Simulation summary

* monoclinic zirconia (space group P2₁/c, #14), Si_{Zr}–Cl_{O} pair, charge 0, spin 1/2, on the O site with 3 Zr at a mean 2.09 Å, about C1 symmetry, nucleus: Zr with 7 O at 2.05 to 2.31 Å, 3.3 Å from the atom with the most spin: DD-PBE0 on HSE06 geometries (remark: hardly checked against measurements for such a metal; this charge is never the stable one; the orbital term is left out, and may be large; the isotropic part lacks core polarization) ⁹¹Zr anisotropic hyperfine coupling constant b (A∥ = a + 2b) -1.23 MHz